Simulation summary

gas-phase ligand exchange Ti(N(CH3)2)3Cp + AlCl3 → Ti(N(CH3)2)2CpCl + Al(N(CH3)2)Cl2
functional: PW6B95-D3(BJ)//ωB97X-D3(BJ)
remark: not checked against measurements; the saddle lies below the separated products
Δ‡H at 298 K (singlet PES, referenced to separated reactants): -137.8 kJ/mol

Ge(100)-(2×1), with one H on each dimer atom, band of the N-C stretch of CH2 bonded to C and N (mixed with the N-C stretch of CH3 bonded to N; the lower in wavenumber of 2 such; one mode per cell) at the reacting site after the step Ge-H* + Hf(NEtMe)4 → Ge-Hf(NEtMe)3* + HNEtMe, 1.3 nm² cell
functional: r2SCAN+rVV10
remark: the product may have lower forms
harmonic vibrational wavenumber ν̃: 1176 1/cm